## orthorhombic Sn₃Ni₂Y₃ in Cmcm, No. 63
r²SCAN results
atomic volume: 22 Å³/atom

## monoclinic PuPa₂Ca₃As₆ in C2/m, No. 12
r2SCAN+rVV10 results
formation energy from the elements: -1.4 eV atom⁻¹